{"compound": "baddeleyite-type HfO2", "system": "N(O)–Ca(Hf) center, charge +1, spin 1, on the O site with 3 Hf at a mean 2.08 Å, about C1 symmetry, nucleus: Hf with 6 O at 2.04 to 2.20 Å and 1 N at 2.30 Å, 2.3 Å from the atom with the most spin", "method": "HSE06 hybrid DFT", "Voronoi atomic spin population ρ [electrons]": 0.017, "p-orbital spin population in the atom's PAW sphere [electrons]": 0.004, "atomic d spin population ρd (PAW sphere) [electrons]": 0.006}